Calculated properties

According to harmonic transition-state theory on r2SCAN+rVV10//rev-vdW-DF2, the reaction Ni(CH2CHCH2)(Cp)* → Ni(CH2CHCH2)* + (Cp)* on Si-terminated NiSi2(111) precovered with 5.2 CH2CHCH2 per nm² (surface cell area 1.15 nm²) (remark: the same calculation in rev-vdW-DF2 missed its lab check on clean surfaces' barriers; counts from the reactant's rearranged layer; the top may be too high, as its layer is in a higher form than the reactant's; the search may have missed a lower arrangement of the layer; a lower path may have been missed; only an estimate, as no saddle converged; may be too fast, as any rise to the separated fragments isn't counted) has a log10 of the reactive sticking coefficient at 300 °C, neglecting site blocking by the layer of -38.2.
According to harmonic transition-state theory on RPBE//rev-vdW-DF2, CO decomposition (CO* → C* + O*) on Ni/Si-terminated NiSi(111) predosed with 8.6 CO per nm² (surface cell area 1.16 nm²) (remark: the barrier may be far too high, as the path may not begin at the reactant's lowest pose; the surface itself rearranges; the layer rearranges into a higher form than its reference, and a lower one may exist) has a log10 of the reactive sticking coefficient at 300 °C, neglecting site blocking by the layer of -17.9.